First-principles data

Q: What does r2SCAN+rVV10 give for a free-standing (01-11) film of hexagonal La2O3, space group P-3m1, 6 cation layers thick (indexed using lattice parameters 3.9, 3.9 and 6.1 Å, 2×1 simulation cell, 3 NH3 per 55 Å² added to each of the two surfaces) (remark: not checked against measurements)?
A: The ⟨q_Bader⟩ of μ_3-OH at the surface is -0.78 e.